Simulation summary

Task: estimate the PBEsol result for monoclinic YAgCd (C2/m, no. 12).
Answer: mean distance from the Cd site to its 10 nearest neighbours 3.097 Å